Computed values

the aqueous cleavage of the Ge-O bond of Ge(OH)2F-OSiH3 (a cluster model of SiGe's oxide) by H3PO4, 3 further explicit waters, etchant at 1 mol/L, an alternative to the lowest path found, associative path by r²SCAN-D4/SMD//B3LYP-D4 (remark: this method missed its lab check) => Gibbs energy barrier at 25 °C (largest rise from the reactants or any minimum reached first) 59.5 kJ/mol
HF2⁻ etching of the Si–As bond of SiF3–AsH2 in water, a cluster representation of arsenic-doped silicon, 3 further explicit waters, etchant at 1 mol/L, an alternative to the lowest path found, associative path by PBE0-D3(BJ)/SMD//B3LYP-D4 (remark: this method missed its lab check; rough, as a constrained structure stands in for a saddle) => Gibbs energy barrier at 25 °C (largest rise from the reactants or any minimum reached first) 34.4 kJ/mol
the aqueous cleavage of the Si-N bond of Si(NHSiH3)(NH2)2-NH2 (a cluster model of silicon nitride) by H3PO4 with H3O⁺, 3 further explicit waters, etchant at 1 mol/L, its parts already together, an alternative to the lowest path found, associative path by ωB97M-V/SMD//B3LYP-D4 (remark: this method missed its lab check; ωB97M-V's Si-N barriers are far below those from measured etch rates) => Gibbs energy barrier at 25 °C (largest rise from the reactants or any minimum reached first) 39.4 kJ/mol
aqueous-phase attack of the H2F3⁻ ion that cleaves the Si–N bond of Si(NHSiH3)2(NH2)-NH2 (a cluster representing silicon nitride), 3 further explicit waters, etchant at 1 mol/L, a second alternative to the lowest path found, associative path by ωB97M-V/C-PCM//B3LYP-D4 (remark: this method missed its lab check; ωB97M-V's Si-N barriers are far below those from measured etch rates) => Gibbs energy barrier at 25 °C (largest rise from the reactants or any minimum reached first) 37.3 kJ/mol
the aqueous cleavage of the Si-Si bond of SiH(SiH3)2-SiH3 (a cluster model of silicon) by OH⁻, no further explicit waters, etchant at 1 mol/L, associative path by PBE0-D3(BJ)/SMD//B3LYP-D4 (remark: this method missed its lab check; with so few waters the barrier may be far off) => Gibbs energy barrier at 25 °C (largest rise from the reactants or any minimum reached first) 34.8 kJ/mol, log10 of the Eyring rate per bond in s⁻¹ (25 °C, 1 mol/L of etchant) 6.7
HF attack on the Si-O bond of the cluster Si(OH)3-OC(O)CH3 representing deposited SiO2, aqueous phase, 3 further explicit waters, etchant at 1 mol/L, associative path by ωB97M-V/C-PCM//B3LYP-D4 (remark: this method missed its lab check) => Gibbs energy barrier at 25 °C (largest rise from the reactants or any minimum reached first) 47.6 kJ/mol, log10 of the Eyring rate per bond in s⁻¹ (25 °C, 1 mol/L of etchant) 4.5
HF-mediated Si–N bond scission in the SiBN model cluster Si(NH2)3-NHBH2 in water, 3 further explicit waters, etchant at 1 mol/L, associative path by PBE0-D3(BJ)/SMD//B3LYP-D4 (remark: this method missed its lab check; probably overstates the barrier, as another protonated group would leave first; ωB97M-V's Si-N barriers are far below those from measured etch rates) => Gibbs energy barrier at 25 °C (largest rise from the reactants or any minimum reached first) 90.9 kJ/mol, log10 of the Eyring rate per bond in s⁻¹ (25 °C, 1 mol/L of etchant) -3.1
aqueous cleavage of the Ge-Ge bond of GeH2-Ge on an edge of a ten-atom cage cut from germanium and capped with H, as on a (100) face (a cluster model of germanium) by HF, 3 further explicit waters, etchant at 1 mol/L, direct path with no adduct by PBE0-D3(BJ)/SMD//B3LYP-D4 (remark: this method missed its lab check; ωB97M-V's barriers for Ge and SiGe are far above those from measured etch rates) => Gibbs energy barrier at 25 °C (largest rise from the reactants or any minimum reached first) 167.3 kJ/mol, log10 of the Eyring rate per bond in s⁻¹ (25 °C, 1 mol/L of etchant) -16.5
HF-mediated Si–O bond scission in the SiO2 model cluster Si(OH)2F-OSi(OH)3 in water, 1 further explicit water, etchant at 1 mol/L, an alternative to the lowest path found, associative path by ωB97M-V/SMD//B3LYP-D4 (remark: this method missed its lab check) => Gibbs energy barrier at 25 °C (largest rise from the reactants or any minimum reached first) 57.5 kJ/mol
Y-O bond breaking by H2O in the water-solvated YCl2(H2O)-OY(OH)2(H2O) cluster model of Y2O3, 3 further explicit waters, in pure water, hydrolysis by LC-ωPBE-D3(BJ)/SMD//B3LYP-D4 (remark: this method missed its lab check; the metal has fewer neighbors than in many solids, so may react far more easily than its film; the metal may hold too few waters; ωB97M-V's barriers on metals are below measured ones; forms with a further bridge, which can be much lower, were left out) => Gibbs energy barrier at 25 °C (largest rise from the reactants or any minimum reached first) 53.3 kJ/mol, log10 of the Eyring rate per bond in s⁻¹ (25 °C, in pure water) 3.5
the aqueous cleavage of the Ti-N bond of TiF3-NH2 (a cluster model of the oxidised surface of a nitride of Ti) by water, 3 further explicit waters, in pure water, hydrolysis by ωB97M-V/SMD//B3LYP-D4 (remark: this method missed its lab check; the metal has fewer neighbors than in many solids, so may react far more easily than its film; the metal may hold too few waters; ωB97M-V's barriers on metals are below measured ones) => Gibbs energy barrier at 25 °C (largest rise from the reactants or any minimum reached first) 50.3 kJ/mol, log10 of the Eyring rate per bond in s⁻¹ (25 °C, in pure water) 4.0
aqueous SiF3-N(CH3)2 + HF2⁻ reaction (Si–N cleavage, SiCN cluster model), 3 further explicit waters, etchant at 1 mol/L, associative path by r²SCAN-D4/SMD//B3LYP-D4 (remark: this method missed its lab check; ωB97M-V's Si-N barriers are far below those from measured etch rates) => Gibbs energy barrier at 25 °C (largest rise from the reactants or any minimum reached first) 55.8 kJ/mol, log10 of the Eyring rate per bond in s⁻¹ (25 °C, 1 mol/L of etchant) 3.0
aqueous cleavage of the Si-O bond of Si(OH)3-OAs(OH)2 (a cluster model of arsenic-doped oxide) by HF with H3PO4, 3 further explicit waters, etchant at 1 mol/L, its parts already together, associative path by ωB97M-V/SMD//B3LYP-D4 (remark: this method missed its lab check) => Gibbs energy barrier at 25 °C (largest rise from the reactants or any minimum reached first) 52.3 kJ/mol, log10 of the Eyring rate per bond in s⁻¹ (25 °C, 1 mol/L of preassociated etchant) 3.6
aqueous oxidation of the Ge-Ge bond of Ge(OGeH3)(GeH3)2-GeH3 (a cluster model of germanium under its native oxide) by H2O2, 3 further explicit waters, etchant at 1 mol/L, an alternative to the lowest path found, multistep oxidation by ωB97M-V/SMD//B3LYP-D4 (remark: this method missed its lab check; ωB97M-V's barriers for Ge and SiGe are far above those from measured etch rates) => Gibbs energy barrier at 25 °C (largest rise from the reactants or any minimum reached first) 150.4 kJ/mol
F⁻-induced scission of the Si-Br bond of the halogen-etched Si model cluster Si(SiH3)3-Br in water, 3 further explicit waters, etchant at 1 mol/L, associative path by ωB97M-V/C-PCM//B3LYP-D4 (remark: this method missed its lab check; rough, as its top isn't a saddle) => Gibbs energy barrier at 25 °C (largest rise from the reactants or any minimum reached first) 41.7 kJ/mol, log10 of the Eyring rate per bond in s⁻¹ (25 °C, 1 mol/L of etchant) 5.5
aqueous cleavage of the Si-N bond of Si(SiH3)2(NH2)-NHSiH3 (a cluster model of silicon-rich nitride) by HF with H3O⁺, 3 further explicit waters, etchant at 1 mol/L, its parts already together, associative path by ωB97M-V/C-PCM//B3LYP-D4 (remark: this method missed its lab check; probably overstates the barrier, as another protonated group would leave first; rough, as its top isn't a saddle; ωB97M-V's Si-N barriers are far below those from measured etch rates) => Gibbs energy barrier at 25 °C (largest rise from the reactants or any minimum reached first) 19.1 kJ/mol, log10 of the Eyring rate per bond in s⁻¹ (25 °C, 1 mol/L of preassociated etchant) 9.4
the aqueous cleavage of the Ge-Si bond of Ge(SiH3)(OH)2-SiH3 (a cluster model of SiGe) by HF2⁻, 6 further explicit waters, etchant at 1 mol/L, associative path by ωB97M-V/C-PCM//B3LYP-D4 (remark: this method missed its lab check; ωB97M-V's barriers for Ge and SiGe are far above those from measured etch rates) => Gibbs energy barrier at 25 °C (largest rise from the reactants or any minimum reached first) 135.8 kJ/mol, log10 of the Eyring rate per bond in s⁻¹ (25 °C, 1 mol/L of etchant) -11.0
aqueous Ge(SiH3)(OH)F-SiH3 + HF2⁻ reaction (Ge–Si cleavage, SiGe cluster model), 3 further explicit waters, etchant at 1 mol/L, an alternative to the lowest path found, associative path by r²SCAN-D4/SMD//B3LYP-D4 (remark: this method missed its lab check; rough, as a constrained structure stands in for a saddle; ωB97M-V's barriers for Ge and SiGe are far above those from measured etch rates) => Gibbs energy barrier at 25 °C (largest rise from the reactants or any minimum reached first) 128.5 kJ/mol
H2O2/HF-mediated oxidation of the Ge-Ge bond of GeH2(OH)-GeH3 (cluster model for Ge) in water, 3 further explicit waters, etchant at 1 mol/L, its parts already together, multistep oxidation by ωB97M-V/SMD//B3LYP-D4 (remark: this method missed its lab check; probably too high, as this functional overestimates saddles with a long O-O bond; ωB97M-V's barriers for Ge and SiGe are far above those from measured etch rates) => Gibbs energy barrier at 25 °C (largest rise from the reactants or any minimum reached first) 124.2 kJ/mol, log10 of the Eyring rate per bond in s⁻¹ (25 °C, 1 mol/L of preassociated etchant) -9.0
H3O⁺-mediated Si–N hydrolysis in the SiN_x cluster model SiF3-NHSi(OH)3 in aqueous acid, 3 further explicit waters, etchant at 1 mol/L, an alternative to the lowest path found, associative path by LC-ωPBE-D3(BJ)/SMD//B3LYP-D4 (remark: this method missed its lab check; ωB97M-V's Si-N barriers are far below those from measured etch rates) => Gibbs energy barrier at 25 °C (largest rise from the reactants or any minimum reached first) 56.9 kJ/mol
oxidation of the Si-Si bond in the silicon cluster model SiH(SiH3)2-SiH3 by H2O2 in aqueous solution, 1 further explicit water, etchant at 1 mol/L, multistep oxidation by DLPNO-CCSD(T)/CBS//B3LYP-D4 plus ωB97M-V/SMD solvation (remark: this method missed its lab check) => Gibbs energy barrier at 25 °C (largest rise from the reactants or any minimum reached first) 152.4 kJ/mol, log10 of the Eyring rate per bond in s⁻¹ (25 °C, 1 mol/L of etchant) -13.9
reaction of H3PO4 with GeF3–OSiH3 (model compound for oxidized SiGe) that cleaves the Ge–O linkage in aqueous solution, 3 further explicit waters, etchant at 1 mol/L, an alternative to the lowest path found, associative path by PBE0-D3(BJ)/SMD//B3LYP-D4 (remark: this method missed its lab check; rough, as a constrained structure stands in for a saddle) => Gibbs energy barrier at 25 °C (largest rise from the reactants or any minimum reached first) 48.1 kJ/mol
oxidative attack of HO2⁻ on the Si–Si bond of the Si(OH)3–SiH2F cluster model of Si in water, 3 further explicit waters, etchant at 1 mol/L, multistep oxidation by PBE0-D3(BJ)/SMD//B3LYP-D4 (remark: this method missed its lab check) => Gibbs energy barrier at 25 °C (largest rise from the reactants or any minimum reached first) 27.1 kJ/mol, log10 of the Eyring rate per bond in s⁻¹ (25 °C, 1 mol/L of etchant) 8.0
the aqueous cleavage of the Ge-O bond of Ge(GeH3)2(OH)-OGeH3 (a cluster model of germanium's native oxide) by H2O2 (keeping its O-O bond), 3 further explicit waters, etchant at 1 mol/L, associative path by r²SCAN-D4/SMD//B3LYP-D4 (remark: this method missed its lab check) => Gibbs energy barrier at 25 °C (largest rise from the reactants or any minimum reached first) 68.7 kJ/mol, log10 of the Eyring rate per bond in s⁻¹ (25 °C, 1 mol/L of etchant) 0.8